## Σ3 (111)[1-10] symmetric tilt grain boundary in rock-salt TiN
r2SCAN meta-GGA results
smallest distance between two N atoms: 2.59 Å
shortest nitrogen-titanium distance: 2.10 Å
smallest distance between two Ti atoms: 2.97 Å